AuPt5 (Cmmm) was studied in BEEF-vdW, where its density of electronic states g(E) within roughly 0.2 eV on either side of the Fermi level equals 1.479 states/eV per atom.